Simulation summary

Formula & Space group & System & Theory & Remark & Result \\
\hline
Zr$_2$CO(10$\bar{1}$0) surface & R$\bar{3}$m, rhombohedral & 3.8 Å thick layer & LDA & - & density of states within about 0.2 eV of the Fermi energy 0.600 states/eV per atom \\
Ga2AlN3 & Imm2 & (010) surface, 14.3 Å film & PBE & - & average distance from each atom to its closest neighbor 1.907 angstrom; z$_{max}$ − z$_{min}$ of the slab's atomic positions 12.68 angstrom; shortest interatomic contact 1.854 angstrom \\
ordered GaAs$_{0.5}$Sb$_{0.5}$(010) surface & Pmc2$_1$, orthorhombic & 21.9 Å thick layer & PBE & - & electron affinity 4.40 eV \\
NbHf$_3$N$_4$ & C2/m, monoclinic & - & r2SCAN & - & density of states within about 0.4 eV of the Fermi energy 0.314 states/eV per atom \\
ordered GaTe$_{0.25}$Se$_{0.5}$S$_{0.25}$ & P3m1, trigonal & substitutional bismuth on the tellurium site, 1 of 4 replaced & PBEsol+D3(BJ) & doubtful: the moment doesn't fit the electron count, so bands are partly filled on this k-mesh & net μ$_{spin}$ per cell 0.563 Bohr magnetons; maximum site-projected spin moment 0.103 Bohr magnetons \\
InGaSe2 & R3m & sheet, 1 layer & PET-OMat-S (machine-learned potential) & doubtful: it includes the strain energy of another functional's geometry & ΔH$_f$ -0.53 eV/atom \\
AuCoFe$_2$(110) surface & Pmmm, orthorhombic & 6.4 Å thick layer & PBEsol & - & electron work function 4.97 eV \\
CoI$_2$ & P$\bar{3}$m1, trigonal & 2D slab, 2-layer stack & rev-vdW-DF2 & - & density of states within about 0.2 eV of the Fermi energy 0.862 states/eV per atom; spin polarization near E$_F$ 98.23 %; maximum site-projected spin moment 0.900 Bohr magnetons \\
ordered In$_{0.5}$Ga$_{0.5}$S & P6$_3$mc, hexagonal & 2D slab, 2-layer stack & r2SCAN+D3(BJ) & - & cleavage energy E$_{cl}$ 0.28 J m⁻² \\
epsilon-FeSi & P213 & Ru substituting for Fe, 1 in 16 & r2SCAN & - & a 4.428 angstrom; mean distance between the dopant and its 13 nearest neighbours 2.572 angstrom; ΔV/V (per-atom volumes) 1.555 % \\
β-K$_2$CO$_3$ & - & substitutional boron on the carbon site, doped with 12.5% boron & LDA & - & net μ$_{spin}$ per cell 0.996 Bohr magnetons; maximum site-projected spin moment 0.335 Bohr magnetons \\
CaMgO4 & P21/c & - & PBEsol & - & a 5.111 angstrom; unit-cell edge length b 5.013 angstrom; length of lattice vector c 5.168 angstrom \\